Computed values

We ran DFT-PBEsol on Mo(Sb) Σ3 (111)/[1-10] symmetric tilt grain boundary, bcc Mo host with Sb at the boundary (A = 0.69 nm² per solute) (remark: only its sign in r2SCAN was checked against measurements) and found that its Δ(2γ_int) per solute atom in the Rice-Wang model, solute at its most stable site on either fracture surface (negative = embrittling) is -2.01 eV.